Calculated properties

* Bi2CdRa2 (space group Ibam, no. 72), neutral Bi vacancy (VBi), 30-atom cell, from the pure elements: PBEsol (remark: doubtful: it relaxed to a cell whose proportions differ from the given one's by over 8%) formation energy 1.9 eV
* A15 V3Pt (space group Pm-3n): HISS density of states within about 0.4 eV of the Fermi level 0.659 states/eV per atom
* L12 Al3Zr, neutral Zr vacancy (VZr), 32-atom cell, Al-rich: SevenNet-0 (machine-learned potential) formation energy 0.5 eV
* AuRh2Ti3 (space group P4/mmm, no. 123), Zr at the Ti position (ZrTi) (next to 8 Rh and 4 Ti), 1 in 12: PBEsol substitution energy 0.4 eV
* AlTa2C MAX phase (space group P6_3/mmc, no. 194), Pb at the Al position (PbAl), 1 in 8: HSE06 substitution energy 1.9 eV
* BaHfP2 (space group C2/m): PET-OMat-S (machine-learned potential) shear modulus (Hill average) 44.84 GPa, Young's modulus (Hill average) 111.8 GPa, Poisson's ratio (Hill average) 0.247, longitudinal speed of sound in a polycrystal 4.587 km/s, transverse speed of sound in a polycrystal 2.659 km/s, elastic Debye temperature 301.6 K
* Ti8SiC3 (space group R-3m, no. 166), Ta at the Ti position (TaTi) (3-fold site), 1 in 16: HSE06 density of states within about 0.4 eV of the Fermi level 0.454 states/eV per atom
* Zr5HfC5 (space group P-1, no. 2), neutral interstitial N atom (N_i), 33-atom cell: PBEsol density of states within about 0.4 eV of the Fermi level 0.257 states/eV per atom
* (110)-oriented Ni2PdFe2Mn surface (space group P4mm, no. 99), 7.4 Å film: HSE06 (remark: doubtful: it includes the strain energy of another functional's geometry) surface energy 1.6 J/m2
* Zn2Ni3La, (110)-oriented film, about 12 Å thick (on the ordered crystal's own axes), with Co for the outermost Ni: r2SCAN (remark: doubtful) work function 3.5 eV
* TaS5 (space group P21/m), sheet, 2 layers: LDA density of states within about 0.2 eV of the Fermi level 0.268 states/eV per atom
* Sn4Ir4Sr3 (space group I-42m, no. 121), neutral Ir-on-Sn antisite defect (IrSn), 33-atom cell: r2SCAN+SOC density of states within about 0.4 eV of the Fermi level 0.433 states/eV per atom
* CuAl3Ti (space group Cm, no. 8): PBEsol density 4.281 g/cm³, mean distance to the nearest neighbour 2.689 Å, lattice constant a 8.540 Å, lattice constant b 3.854 Å, lattice constant c 6.173 Å, β of the conventional cell 132.7 °
* KNaLi4Ag2I8 (space group Cm): PBEsol bulk modulus 16 GPa
* Co, (0001)-oriented film, about 15 Å thick, with Fe for the outermost Co: r2SCAN calculated band gap 0.0 eV
* WCaO4 (space group I4_1/a, no. 88), Sn at the Ca position (SnCa), 1 in 8: HISS calculated widest gap near the Fermi level 4.567 eV, calculated gap between filled and empty levels 4.567 eV
* NbSe2 (space group Cm, no. 8): optB88-vdW density of states within about 0.4 eV of the Fermi level 0.739 states/eV per atom
* Ti4HfC2N3 (space group I4mm, no. 107): SevenNet-l3i5 (machine-learned potential) shear modulus (Hill average) 159.0 GPa, Young's modulus (Hill average) 398.6 GPa, elastic constant C11 489.2 GPa, elastic constant C12 206.7 GPa, elastic constant C13 140.6 GPa, elastic constant C33 479.7 GPa
* ordered ZrS0.5Se1.25Te0.25 (space group P3m1, no. 156): r2SCAN+D3(BJ) density of states within about 0.4 eV of the Fermi level 0.217 states/eV per atom
* BeLa3CrS7 (space group P63): TM (remark: not the ground state) largest spin moment on one atom 2.839 μB
* (0001)-oriented Au3Mn surface (space group P6_3/mmc, no. 194), 4.7 Å film: HSE06 (remark: not the ground state; doubtful: it includes the strain energy of another functional's geometry) surface energy 0.7 J/m2
* Cu2Ag5 (space group I4/mmm, no. 139), Li at the Ag position (LiAg) (site 3 of 3), 1 in 25: optPBE-vdW (remark: doubtful: it includes the strain energy of another functional's geometry) substitution energy -0.6 eV
* BiLuSr2O6 (space group C2/m, no. 12), neutral Lu-on-Sr antisite defect (LuSr), 30-atom cell: PBEsol (remark: doubtful: the moment doesn't fit the electron count, so bands are partly filled on this k-mesh) net spin moment of the cell 0.526 μB, largest spin moment on one atom 0.073 μB
* NiPdHf3Si3 (space group Amm2, no. 38), neutral Hf vacancy (VHf) (next to 6 Hf, 4 Ni and 5 Si), 48-atom cell: r2SCAN density of states within about 0.4 eV of the Fermi level 0.415 states/eV per atom